Computed values

crystal, space group, method, computed widest gap near the Fermi level [eV], computed gap between filled and empty levels [eV]
ordered Cd0.75Zn0.25S0.5Se0.5, Cmm2, r2SCAN0, 2.838, 2.838